Cu2GaAlO4 (P-3m1), +2% biaxial strain in the (0001) plane, other dimensions held
functional: GGA-PBEsol
energy relative to the unstrained cell: 8.340 meV/atom
mean in-plane stress, positive in tension: 6.434 GPa

BaSr2Sn3O9 (P4/mmm), +3% biaxial strain in the (001) plane, other dimensions held
functional: MACE-MPA-0 (machine-learned potential)
energy relative to the unstrained cell: 24.12 meV/atom
mean in-plane stress, positive in tension: 8.370 GPa

Pb2ZrNbO6 (Fm-3m, no. 225), +2.25% shear, axes [110] and [001]
functional: MACE-MPA-0 (machine-learned potential)
energy relative to the unstrained cell: -18.82 meV/atom
shear stress: 0.626 GPa

ZrTi3O8 (C222, no. 21), under biaxial strain of +2.4% in the (100) plane
functional: GGA-PBEsol
energy relative to the unstrained cell: 8.285 meV/atom
mean in-plane stress, positive in tension: 4.751 GPa

Hg3S2Te (C2), +1.2% biaxial strain in the (100) plane
functional: PBE+D3(BJ)
energy relative to the unstrained cell: 1.051 meV/atom
mean in-plane stress, positive in tension: 0.526 GPa

β-tridymite SiO2, uniaxially strained by +1.6% along [0001]
functional: non-SCC DFTB (tight binding)
energy relative to the unstrained cell: 2.720 meV/atom
uniaxial stress, positive in tension: 3.388 GPa

ScInN2 (R-3m, no. 166), +3% biaxial (10-10) strain at constant perpendicular cell length
functional: PET-OMAD-S+D3(BJ) (machine-learned potential)
energy relative to the unstrained cell: 27.62 meV/atom
mean in-plane stress, positive in tension: 11.89 GPa

Ta4SeTe, freestanding sheet, +1.5% in-plane uniaxial strain perpendicular to the shortest lattice vector
functional: GGA-PBE
energy relative to the unstrained cell: 1.716 meV/atom
uniaxial stress, positive in tension: 2.037 N/m

ZrTiSe4, freestanding sheet, biaxial in-plane strain ε = +1.6%
functional: GGA-PBE
energy relative to the unstrained cell: 4.199 meV/atom
mean in-plane stress, positive in tension: 1.076 N/m

FePd3Cu3Al (P-4m2, no. 115), under biaxial strain of +0.8% in the (001) plane
functional: PET-OMat-S (machine-learned potential)
energy relative to the unstrained cell: 0.833 meV/atom
mean in-plane stress, positive in tension: 1.205 GPa

eulytine (Bi4Si3O12), uniaxially strained by +0.8% along [001]
functional: GGA-PBEsol
energy relative to the unstrained cell: 0.281 meV/atom
uniaxial stress, positive in tension: 1.057 GPa

SnSi5Ge6 (P-4m2), +2.25% shear strain between [110] and [001]
functional: GGA-PBEsol
energy relative to the unstrained cell: 2.131 meV/atom
shear stress: 1.345 GPa

Zn4Te3S (Cm, no. 8), uniaxially strained by +2% along [010]
functional: Stillinger-Weber (force field)
energy relative to the unstrained cell: 2.447 meV/atom
uniaxial stress, positive in tension: 1.439 GPa

WSeTe (P63mc, no. 186), under biaxial strain of -0.75% in the (0001) plane
functional: r2SCAN+D3(BJ)
energy relative to the unstrained cell: 1.600 meV/atom
mean in-plane stress, positive in tension: -1.519 GPa

In3GaTe4 (I422, no. 97), +4.5% biaxial (001) strain at constant perpendicular cell length
functional: PET-MAD-S 1.6 (machine-learned potential)
energy relative to the unstrained cell: 17.73 meV/atom
mean in-plane stress, positive in tension: 1.791 GPa

Se (P3121, no. 152), uniaxially strained by -2% along [11-20]
functional: PET-OMAD-S+D3(BJ) (machine-learned potential)
energy relative to the unstrained cell: 1.246 meV/atom
uniaxial stress, positive in tension: -1.056 GPa

LiAuF6 (R-3), +1.6% biaxial strain in the (0001) plane
functional: SevenNet-0 (machine-learned potential)
energy relative to the unstrained cell: 0.388 meV/atom
mean in-plane stress, positive in tension: 0.227 GPa

Sc5In2N7 (C2/m, no. 12), under biaxial strain of -1.5% in the (001) plane
functional: r²SCAN
energy relative to the unstrained cell: 8.163 meV/atom
mean in-plane stress, positive in tension: -7.170 GPa

Ti3CrCN3 (Cm, no. 8), uniaxially strained by -1% along [001]
functional: CHGNet 0.3.0 (machine-learned potential)
energy relative to the unstrained cell: 0.491 meV/atom
uniaxial stress, positive in tension: -1.727 GPa

In4Al3P3As4 (R3m, no. 160), +1% biaxial (0001) strain at constant perpendicular cell length
functional: GFN1-xTB (tight binding)
energy relative to the unstrained cell: 2.097 meV/atom
mean in-plane stress, positive in tension: 1.342 GPa

wurtzite AlN (P63mc), +1% uniaxial strain along [0001]
functional: PET-OMat-S (machine-learned potential)
energy relative to the unstrained cell: 1.063 meV/atom
uniaxial stress, positive in tension: 3.307 GPa

PdPtCo2O4 (C2/m, no. 12), under biaxial strain of -1.5% in the (100) plane
functional: PET-OMAD-S (machine-learned potential)
energy relative to the unstrained cell: 5.705 meV/atom
mean in-plane stress, positive in tension: -6.234 GPa

CsGa7 (R-3m, no. 166), uniaxially strained by -4.5% along [1-100]
functional: PET-OMAD-S (machine-learned potential)
energy relative to the unstrained cell: 9.432 meV/atom
uniaxial stress, positive in tension: -2.981 GPa

CrN (I4/mmm), -2.4% uniaxial strain along [110]
functional: GGA-PBEsol
remark: doubtful: it includes the strain energy of another functional's geometry
energy relative to the unstrained cell: -2.708 meV/atom

orthorhombic MgGeN2 (Pna21, no. 33), -2.25% biaxial (001) strain at constant perpendicular cell length
functional: PET-OMAD-S (machine-learned potential)
energy relative to the unstrained cell: 14.79 meV/atom
mean in-plane stress, positive in tension: -9.393 GPa

SrMg2N2 (P4mm), -1.5% uniaxial strain along [100], other dimensions held
functional: SevenNet-l3i5 (machine-learned potential)
energy relative to the unstrained cell: 1.820 meV/atom
uniaxial stress, positive in tension: -2.336 GPa

Sn5Ge5Si6 (Cm, no. 8), +2.25% biaxial (001) strain at constant perpendicular cell length
functional: PET-OMat-S (machine-learned potential)
energy relative to the unstrained cell: 10.01 meV/atom
mean in-plane stress, positive in tension: 2.603 GPa

Ba2TaSnO6 (P4/mmm, no. 123), under biaxial strain of +2.4% in the (001) plane
functional: SevenNet-l3i5 (machine-learned potential)
energy relative to the unstrained cell: 14.10 meV/atom
mean in-plane stress, positive in tension: 6.079 GPa

Mg7ZnO8 (Cmmm, no. 65), uniaxially strained by -2.25% along [100]
functional: rigid-ion Morse (force field)
energy relative to the unstrained cell: 4.089 meV/atom
uniaxial stress, positive in tension: -6.244 GPa

ZrMoS4, sheet, +2% biaxial strain in its plane
functional: PET-OMat-S (machine-learned potential)
energy relative to the unstrained cell: 10.23 meV/atom
mean in-plane stress, positive in tension: 2.323 N/m

Y3Sc2In3N8 (Cm), +2% biaxial strain in the (010) plane
functional: r²SCAN
energy relative to the unstrained cell: 11.79 meV/atom
mean in-plane stress, positive in tension: 7.306 GPa

Ge3Hf3N8 (P-6), +1% biaxial strain in the (0001) plane
functional: GGA-PBEsol
energy relative to the unstrained cell: 2.199 meV/atom
mean in-plane stress, positive in tension: 2.629 GPa